First-principles data

Compound & Space group & Case & Functional & Remark & Result \\
\hline
the gas-phase protolysis AlF2I + HI → AlFI2 + HF & - & - & ωB97M-V//ωB97X-D3(BJ) & this method missed its lab check on activation energies; the saddle lies below the separated products & ΔH‡(298 K) relative to separated reactants on the singlet surface 1.1 kJ/mol \\
the reaction RuCp2(g) + 17/7 Al(CH3)3(g) → RuAl(s) + 10/7 Al(CH3)2Cp(g) + CpH(g) + 1/2 H2(g) + 16/7 CH4(g) & - & - & rev-vdW-DF2 & this method missed its lab check, putting depositions too far uphill & electronic reaction energy ΔE$_{r}$ -2.02 eV; Δ$_{r}$G at 200 °C, p$_{i}$ = 1 bar for every gas -2.80 eV; Δ$_{r}$G at 300 °C, p$_{i}$ = 1 bar for every gas -2.96 eV; Δ$_{r}$G at 400 °C, p$_{i}$ = 1 bar for every gas -3.11 eV \\
zinc-blende SiGe & F-43m & Au on Si's site, an ordered alloy, charge +1, spin 1, about C1 symmetry, nucleus: Ge with 3 Si at 2.38 to 2.42 Å and 1 Au at 2.50 Å, 2.5 Å from the atom with the most spin & PBEsol on HSE06 geometries & the ground state is unsure & spin density integrated over the atom's Voronoi cell 0.136 electrons \\
cubic In$_{2}$O$_{3}$ & - & nearest-neighbor Al$_{In}$–Ga$_{In}$ pair, charge +1, spin 1/2, on the In site with 6 O at a mean 2.18 Å and the In site with 6 O at a mean 2.19 Å, about C1 symmetry, nucleus: In with 6 O at 2.12 to 2.35 Å, 2.35 Å from the atom with the most spin & PBEsol on HSE06 geometries & - & ¹¹⁵In nuclear quadrupole coupling constant 158 MHz; spin density integrated over the atom's Voronoi cell -0.004 electrons \\
TiF$_{4}$(OH)(H$_{2}$O)²⁻ (aq) & - & six-coordinate octahedral, total spin 1/2 & ωB97M-V/SMD//B3LYP-D4 with 12 explicit outer waters & - & total IAO charge on the outer water molecules -0.49 e \\
amorphous indium-zinc oxide (2:1 In:Zn) & - & O atom (bonded to 3 In and 1 Zn; to 4 In without the defect; 2.74 Å from the defect) at an O vacancy holding one H (charge -1; as H on metal; the missing O was bonded to 2 In and 1 Zn; nearest metals In at 1.4 Å, In at 2.0 Å, Zn at 3.1 Å, Zn at 3.2 Å and In at 3.7 Å) & r2SCAN & not checked against measurements; a learned potential made the glass; metals trap two of the electrons, and in HSE06 such forms are almost never as stable as charge +1; includes a lasting rearrangement of the glass; without the cell's charged background, about 0.2 eV higher per unit of positive charge; with the core hole its sign may differ & initial-state oxygen 1s core-electron binding energy minus its mean value in the film without defects 0.14 eV; O 1s binding energy shift in the initial-state approximation, relative to the same atom without the defect 0.40 eV \\
clean palladium (111) surface & - & ordered monolayer of the phosphonic acid C8H19O3P (R-PO(OH)2 → RPO3H* + ½ H2, R = octyl) & optB88-vdW on rev-vdW-DF2 geometries & not checked against measurements; r2SCAN+rVV10's magnetism here may be an artefact; a small difference, which magnifies errors; at one density or more, without spin, though the layer may be magnetic & energy change per molecule added on taking the packing density from 3.81 to 4.36 per nm² (negative if energy is released) -1.3 eV \\
unmodified RuO$_{2}$ (110) surface & - & ordered monolayer of the sulfonic acid C4H10O3S (R-SO3H → RSO3* + H*, R = butyl, H* on a surface anion) & rev-vdW-DF2 & not checked against measurements; r2SCAN+rVV10's magnetism here may be an artefact; a small difference, which magnifies errors; at one density or more, without spin, though the layer may be magnetic & energy change per molecule added on taking the packing density from 2.55 to 3.40 per nm² (negative if energy is released) -1.1 eV \\